{"formula": "Ag1 Cu6 Rh3", "sg": "Pm", "xc": "PBEsol", "average bond length from Rh to its 12 closest atoms [Å]": 2.657, "average bond length from Ag to its 12 closest atoms [Å]": 2.676}
{"formula": "strontium metaniobate", "sg": "Pbam", "xc": "PBE0-1/3", "θ_D from the mean sound velocity [K]": 485.0}